Simulation summary

We ran HSE06 on orthorhombic AlN<sub>6</sub>Sc<sub>5</sub> in Pmmm, no. 47 and found that its computed minimum direct energy gap is 1.193 eV. We ran rVV10 on trigonal CdPbTe<sub>2</sub> in P3m1, no. 156 and found that its volume per atom is 35.5 Å³/atom. We ran PET-MAD-S 1.6 (machine-learned potential) on tetragonal CuMg<sub>2</sub>Pt in P4/mmm, no. 123 (remark: doubtful: it relaxed to a cell whose proportions differ from the given one's by over 8%) and found that its lowest zone-centre optic mode frequency (negative when imaginary) is -41.83 cm⁻¹. When orthorhombic Cr<sub>3</sub>CuIr<sub>2</sub>Zr<sub>6</sub> in Cmmm, no. 65 is calculated with r2SCAN+rVV10, the ΔH<sub>f</sub> is -0.28 eV/atom. When cinnabar-type CdTe in P3121 (+1% uniaxial strain along [1-100]) is calculated with LDA, the strain energy is 0.411 meV atom⁻¹ and the uniaxial normal stress (compression negative) is 0.458 GPa. When tetragonal CuO in P4<sub>2</sub>/mmc, no. 131 is calculated with PBEsol, the density of states N(E) averaged over approximately E<sub>F</sub> ± 0.2 eV is 0.545 states/eV per atom and the average band velocity magnitude at E<sub>F</sub> is 3.060 10⁵ m/s. We ran r2SCAN on monoclinic CaMn<sub>2</sub>Sb<sub>2</sub> in P2<sub>1</sub>/m, no. 11 (remark: doubtful: it relaxed to a cell whose proportions differ from the given one's by over 8%) and found that its lowest zone-centre optic mode frequency (negative when imaginary) is 55.84 cm⁻¹. We ran r2SCAN on rhombohedral BNZr<sub>3</sub> in R-3, no. 148 (constrained to the Zr<sub>3</sub>CN lattice) and found that its intrinsic resistivity at 300 K is 96.9 uOhm cm.